First-principles data

HfN (space group P6$_{3}$/mmc), (11-20) facet, 6.3 Å film
functional: r2SCAN
work function: 3.62 eV
experiment: HfN (Fm-3m): work function 3.7 eV

TiNiZnIn (space group F-43m), neutral Ti-on-Ni antisite, 32-atom cell
functional: r2SCAN
mean outward shift of the defect site's first shell of neighbours: 0.086 Å
largest shift of a host atom: 0.104 Å

LaAuGa$_{2}$ (space group R-3m)
functional: r2SCAN+SOC
density of states within about 0.4 eV of the Fermi level: 0.431 states/eV per atom

Lu$_{4}$S$_{3}$O$_{4}$ (space group Amm2)
functional: MACE-MPA-0 (machine-learned potential)
volume: 16.0 Å³/atom